Computed values

Within rev-vdW-DF2, an ordered monolayer of the carboxylic acid C12H25NO2 (R-COOH → RCOO* + H*, R = 11-aminoundecyl, H* on a surface anion) on clean GaN(10$\bar{1}$0) (grafting density 3.04 molecules/nm², 1 per simulation cell) (remark: this kind of calculation missed its lab check; such tilts were far too large) is found to have a tilt angle of the tails relative to the surface normal of 57 °.

Within LDA, zinc blende AlN with B on 16.7% of the cation sites and Lu on 16.7% of the cation sites (stress-free, one quasi-random Al32B8Lu8N48 cell) (remark: not checked against measurements) is found to have an a-axis lattice parameter of 4.360 Å.

Within a mean-field microkinetic model on r2SCAN+rVV10//rev-vdW-DF2 (worse than guessing on published processes), thermal ALD of Ni on Ni(111) from Ni(Me-amd)2, then CH3CH2I, then H2 (doses: 10 Pa for 2 s then 100 Pa for 10 s then 100 Pa for 10 s, with 5 s purges, Me-amd: N,N'-dimethylacetamidinate) (remark: this model missed its lab check; the model has no sink for the precursor's carbon, so any that stays limits growth; no sign that the precursor is stable) is found to have a T$_{max}$ of the ALD window (temperature scan from 50 to 400 °C) of 400 °C.

The $\mathrm{Sn_{Hf}}$–$\mathrm{Mg_{Hf}}$ center in baddeleyite-type HfO$_2$ (charge -1, spin 1/2, about C1 symmetry, nucleus: O with 1 Sn at 2.04 Å and 2 Hf at 2.07 to 2.18 Å, 2.72 Å from the atom with the most spin) was studied in r2SCAN on HSE06 geometries (remark: this charge is never the stable one), where its quadrupolar coupling constant χ of oxygen-17 equals -3.63 MHz and its site spin magnetisation (Voronoi-cell integration) equals 0.054 electrons.

An O atom (bonded to 4 Zn; 3.89 Å from the defect) at interstitial H (charge -1; as a hydroxyl; nearest metals Zn at 2.4 Å, Zn at 2.5 Å, Zn at 2.5 Å, Zn at 2.8 Å and Zn at 3.1 Å) in amorphous Ga-Zn mixed oxide with a molar Ga-to-Zn ratio of 1:5 was studied in LAK on r2SCAN geometries (remark: such values missed their lab check; a learned potential made the glass; it may ionize in a larger cell; metals trap two of the electrons, and in HSE06 such forms are almost never as stable as charge +1), where its C_Q (e²qQ/h) of ¹⁷O equals -1.61 MHz.

the reaction SiF4* → SiF3* + F* on Ru/Si-terminated CsCl-type RuSi(110) precovered with 3.1 Cl per nm² (0.97 nm² cell) was studied in RPBE//rev-vdW-DF2 (remark: not checked against measurements), where its reaction energy with each species adsorbed separately equals -0.01 eV.

Sn impurity in hexagonal Re [P6$_3$/mmc] was studied in PBEsol on r2SCAN geometries (remark: the same calculation in r2SCAN missed its lab check on differences between solutes), where its equilibrium activation enthalpy of vacancy-assisted diffusion, with its most stable site as the zero of energy equals 4.95 eV.

The point defect $\mathrm{Cl_{i}}$ in tetragonal TiAlN$_2$ [I4$_1$/amd] (non-ground-state site, Cl occupying an N site and displacing that N, CN 3 Al / 3 Ti / 5 N, host N off lattice sites, d = 0.24 Å to nearest ideal N site) was studied in r2SCAN+rVV10 on rescaled r2SCAN geometries (remark: not checked against measurements; the small cell strains the interstitial, raising its energy), where its site energy relative to the r2SCAN ground-state site (Cl with 3 Al, 3 Ti, 5 N neighbours, host N off lattice sites), no zero-point correction equals 0.14 eV.

Within HSE06 on r2SCAN geometries, BAs (F-43m) with Zn on 6.25% of the B sites (2.3×10²¹ cm⁻³) (periodic array of neutral dopants, at the undoped r2SCAN lattice, no spin-orbit coupling) (remark: not checked against measurements) is found to have a retained spectral weight (unfolded band, Fermi surface) of 64 %, a fraction of the band's weight on zinc at the Fermi surface of 8.8 % and a fraction of the band on the replaced host atom prior to doping, at the Fermi surface of 2.8 %.

HCOOH* → CHOH* + O* on Ru(10$\bar{1}$5) at a DMPD precoverage of 1.2 nm⁻² (1.69 nm² cell, dmpd: 2,4-dimethylpentadienyl) was studied in rev-vdW-DF2 (remark: this method missed its lab check on clean surfaces' barriers; the clean surface was searched harder than the layer; the clean surface's cell may differ in width), where its change in transition-state energy from the clean surface, with both energies relative to the gas equals 0.14 eV.

the reaction IrCp(CO)2* + O* → Ir(CO)2* + cyclo[CH(O)CHCHCHCH]* on Ir(100) was studied in r2SCAN+rVV10//rev-vdW-DF2 (remark: the same calculation in rev-vdW-DF2 missed its lab check; an adsorbate's ring lies on the surface, and has nearly left its metal; a much lower path may exist), where its energy barrier measured from the isolated adsorbed reactants equals 1.72 eV.

Within HSE06 on r2SCAN geometries, a Zn atom (bonded to 4 O; 2.49 Å from the defect) at interstitial H (charge -1; as a hydroxyl; nearest metals Zn at 2.4 Å, Zn at 2.5 Å, Zn at 2.7 Å, Zn at 2.8 Å and Zn at 2.8 Å) in amorphous In-Zn mixed oxide with a molar In-to-Zn ratio of 1:5 (remark: such values missed their lab check; a learned potential made the glass; it may ionize in a larger cell; metals trap two of the electrons, and in HSE06 such forms are almost never as stable as charge +1) is found to have a ⁶⁷Zn quadrupolar coupling constant C_Q of -15.8 MHz.

The band of the antisymmetric Ga-C stretch of CH3 bonded to Ga (2 modes per cell) at the reacting site after the step Hf-O-H* + GaMe3 → Hf-O-GaMe2* + CH4 (earlier: HfCl4 binds at O-H and loses Cl as HCl, then H2O replaces the grafted group's Cl with OH, releasing HCl (three times)) on Q³ α-cristobalite SiO$_2$(101) surface (4.9 SiOH nm⁻²) (A$_{cell}$ = 1.6 nm²) was studied in r2SCAN+rVV10 (remark: the product may have lower forms; less sure, as it couples to atoms that were held), where its share of the assigned vibration in the band equals 48 %.

Within r2SCAN, Na impurity in cubic TaC [Fm$\bar{3}$m] (element-rich limits at μ$_i$ = μ$_i$(pure element) or where a vacancy formation energy reaches zero, other compounds neglected) (remark: not checked against measurements) is found to have an equilibrium interstitial diffusion activation energy Q in the Ta-rich limit, measured from its lowest-energy site of 9.93 eV and an equilibrium interstitial diffusion activation energy Q in the C-rich limit, measured from its lowest-energy site of 10.56 eV.

the reaction NH2N* → NHN* + H* on Pt(111) was studied in RPBE//rev-vdW-DF2, where its barrier height from the adsorbed reactant to the transition state equals 0.72 eV.

Within LAK on r2SCAN geometries, Ge:Cd (Fd-3m, [Cd] = 3.4×10²⁰ cm⁻³, 0.781% of Ge sites) (neutral dopants in a periodic supercell, undoped r2SCAN lattice parameters, without SOC, CBM taken at L) (remark: not checked against measurements; its carriers are neither clearly free nor bound) is found to have a conduction-band shift ΔE$_c$ relative to the undoped crystal, aligned at the host cores of 0.034 eV, a Bloch character retained by the conduction band edge of 96 % and a Cd character at the bottom of the conduction band of 0.1 %.

The $\mathrm{Si_{As}}$–$\mathrm{Ga_{As}}$ center in zinc blende GaAs (energetically preferred configuration in each charge state) was studied in DD-r2SCAN, where its relaxation volume ΔV$_{rel}$ of the -1 charge state, Fermi energy at the valence band edge equals 5.4 Å3, its relaxation volume ΔV$_{rel}$ of the -1 charge state, Fermi energy at the conduction band edge equals -12.9 Å3, its (dE_f/dε_∥)_min over orientations, (001) biaxial strain, tension positive, q = -1, E$_F$ = E$_{VBM}$ equals -48 meV/%, its maximum dE_f/dε over defect orientations for biaxial tensile strain in the (001) plane, q = -1, E$_F$ at the VBM equals 10 meV/%, its strain derivative of the defect formation energy for uniaxial stress along [110] (tensile strain positive), charge state -1, E$_F$ at the VBM, minimum over defect orientations equals -47 meV/% and its maximum strain derivative of the defect formation energy over orientations, uniaxial tension along [110], charge state -1, Fermi level at the VBM equals 54 meV/%.

Al(C$_2$H$_5$)$_3$(ads) → Al(C$_2$H$_5$)$_2$(ads) + C$_2$H$_5$(ads) on the Al-terminated (110) surface of Al$_3$Ta at a N(CH$_3$)$_2$ precoverage of 2.9 nm⁻² (lateral cell area: 1.4 nm²) was studied in optB88-vdW//rev-vdW-DF2 (remark: the same calculation in rev-vdW-DF2 missed its lab check on clean surfaces' barriers; the layer rearranges into a higher form than its reference, and a lower one may exist; it binds differently on the clean surface; the clean surface's value is doubtful), where its change in transition-state energy from the clean surface, with both energies relative to the gas equals 0.74 eV.

cleavage of SiHCl$_3$* into SiCl$_3$* + H* on a Mo$_3$Si(110) slab terminated by Si and pre-covered by 3.0 CO per nm² (lateral cell area: 1.35 nm²) was studied in rev-vdW-DF2 (remark: this method missed its lab check on clean surfaces' barriers; any barrier to entering the layer is left out), where its apparent activation energy relative to the gas-phase reactant equals -0.47 eV.

Within DD-PBE0 on HSE06 geometries, the $\mathrm{Ge_{Ga}}$–$\mathrm{Be_{Ga}}$ center in monoclinic Ga$_2$O$_3$ (charge +1, spin 1/2, on the Ga site with 4 O at a mean 1.84 Å and the Ga site with 4 O at a mean 1.84 Å, about C1 symmetry, nucleus: O with 1 Be at 1.60 Å and 2 Ga at 1.84 to 1.95 Å, 2.65 Å from the atom with the most spin) is found to have an isotropic hyperfine interaction with the oxygen-17 nucleus of -4.48 MHz, an anisotropic part b of the ¹⁷O hyperfine interaction (A∥ = a$_{iso}$ + 2b) of -5.01 MHz, a quadrupolar coupling constant χ of oxygen-17 of 5.64 MHz and a site spin magnetisation (Voronoi-cell integration) of 0.026 electrons.

BeSe [F-43m] was studied in r2SCAN, where its Be Bader charge in its BeSe_4 coordination unit equals 1.61 e and its Se Bader charge in its SeBe_4 coordination unit equals -1.61 e.

An In atom (bonded to 5 O; 3.56 Å from the defect) at interstitial H (charge +1; as a hydroxyl; nearest metals In at 2.4 Å, In at 2.6 Å, In at 2.6 Å, In at 2.8 Å and In at 2.9 Å) in amorphous In-Ga oxide (In:Ga = 3:1) was studied in HSE06 on r2SCAN geometries (remark: such values missed their lab check, which had only other elements; a learned potential made the glass), where its C_Q (e²qQ/h) of ¹¹⁵In equals -270 MHz.

the protonolysis reaction VCl$_4$(g) + CH$_3$OH(g) → V(CH$_3$O)Cl$_3$(g) + HCl(g) was studied in transition-state theory with Eckart tunneling on PW6B95-D3(BJ)//ωB97X-D3(BJ) (remark: the same calculation in ωB97M-V missed its lab check on rates), where its log10 of the bimolecular rate constant in cm³/(molecule·s) at 100 °C (high-pressure limit) equals -16.1, its log10 of the bimolecular rate constant in cm³/(molecule·s) at 200 °C (high-pressure limit) equals -15.6, its log10 of the bimolecular rate constant in cm³/(molecule·s) at 300 °C (high-pressure limit) equals -15.1 and its log10 of the bimolecular rate constant in cm³/(molecule·s) at 400 °C (high-pressure limit) equals -14.8.

Within PBEsol on HSE06 geometries, the $\mathrm{Cl_{O}}$–$\mathrm{C_{O}}$ center in alpha-Al$_2$O$_3$ [R$\bar{3}$c] (charge 0, spin 1/2, about C1 symmetry, nucleus: Cl with 4 Al at 2.15 to 2.28 Å, part of the defect, 2.62 Å from the atom with the most spin) (remark: the isotropic part lacks core polarization; in a test radical the isotropic part was over 25% off the all-electron value) is found to have a ³⁵Cl isotropic hyperfine coupling constant of 55.8 MHz and a ³⁵Cl dipolar hyperfine constant T (A∥ = a$_{iso}$ + 2T) of 8.20 MHz.

The reaction GeCl3* → GeCl2* + Cl* (decomposition of an adsorbed fragment; the group's Cl moves to a surface Si atom that is two bonds from its site, and its Ge atom bonds to a surface Si atom that is two bonds from its site) at the two atoms of one dimer (Si-GeCl3 and Si-Cl) on otherwise bare Si(001)-(2×1) (lateral cell area of 2.36 nm²) was studied in transition-state theory on HSE06-D3(BJ)//r2SCAN+rVV10 (remark: r2SCAN+rVV10 missed its lab check on barriers; may be too high, as neighbouring dimers tilt alike at a saddle; the path was followed in a higher electronic state; the surface rearranged as it relaxed), where its log10 of the rate coefficient in s⁻¹ for crossing the barrier from the path's starting point at 400 °C equals 10.5, its log10 of the rate coefficient in s⁻¹ for crossing the barrier from the path's starting point at 600 °C equals 11.1, its log10 of the rate coefficient in s⁻¹ for crossing the barrier from the path's starting point at 800 °C equals 11.5 and its log10 of the rate coefficient in s⁻¹ for crossing the barrier from the path's starting point at 1000 °C equals 11.7.

The reaction YBr2* + F* → Y vacancy + YFBr2(g) at a top Y atom (originally bonded to 8 F) on YF$_3$(010) (A = 1.66 nm² per surface cell) was studied in r2SCAN+rVV10 (remark: not checked against measurements), where its desorption energy of the volatile etch product equals 6.37 eV.

Within HSE06, the $\mathrm{Va_{N}}$–$\mathrm{C_{N}}$ center in hexagonal BN (at the measured lattice, charge +1, spin 1/2, about Cs symmetry, nucleus: B with 2 N at 1.43 to 1.44 Å and 1 C at 1.54 Å, 1.54 Å from the atom with the most spin) is found to have a C$_Q$(¹¹B) of 4.03 MHz, an EFG asymmetry parameter η of 0.09, a site spin magnetisation (Voronoi-cell integration) of 0.027 electrons, an integrated s spin density inside the atomic PAW sphere of -0.003 electrons and an atomic p spin population ρ$_p$ (PAW sphere) of 0.001 electrons.

Within r2SCAN+rVV10 on r2SCAN geometries, decohesion between adjacent (111) planes in cubic GaP [F$\bar{4}$3m] (stepped cleavage, 7.71 × 7.71 Å surface cell, γ = 60°) (remark: not checked against measurements; may depend on the slab's thickness) is found to have a relaxed work of separation W$_{sep}$ for the lowest-energy structure found with r2SCAN (both surfaces combined) of 2.59 J m-2.

Within r2SCAN ΔSCF on r2SCAN+rVV10 geometries, a surface Ti atom (bonded to 2 F and 4 O, and to O of the adsorbate; 1.5 Å below the adsorbate-free surface's top heavy atom) beside intact adsorbed acetic acid on fluorinated anatase TiO$_2$(101), with 5.2 terminal F and 5.2 bridging F per nm² (at a coverage of 0.86/nm²) (remark: its lab check passed, but had no case like this; its calibration, in a metal, may not carry over; functionals disagree widely; less sure for a transition metal in a compound) is found to have a Ti 2p3/2 binding energy (referenced to the vacuum level of the adsorbate-free surface, calibrated to one measured line) of 465.93 eV.

Zr in place of one Ta atom in the top plane of the Ta(110) surface was studied in BEEF-vdW on rescaled rev-vdW-DF2 geometries (remark: the same calculation in rev-vdW-DF2 missed its lab check on pure metals), where its ΔE$_{sub}$ (Zr from Zr(s), Ta to Ta(s)) equals -0.41 eV and its energy change on moving the impurity to this site from an equivalent site 4.6 Å below the surface equals -0.92 eV.

Within ωB97M-V/SMD//B3LYP-D4 with no outer waters, the aqueous conversion of [MoO(C6H4O2)(OH)(H2O)] (distorted trigonal bipyramidal, doublet, ligand bound by 2 phenolic O) to [MoO(C6H4O2)(OH)(H2O)2] (octahedral, doublet, ligand bound by 2 phenolic O) (balanced by liquid water; ligand, in any protonation state: catecholate) (remark: not checked against measurements) is found to have a standard ΔG at 25 °C of 5.6 kJ/mol.

Within HSE06+D3(BJ)//r2SCAN+rVV10, a single Ga adatom on clean MgO(100) (remark: the same calculation in r2SCAN+rVV10 missed its lab check on metal adatoms) is found to have an adatom adsorption energy, E$_{ads}$ = E(slab+atom) − E(slab) − E(atom) of -1.042 eV.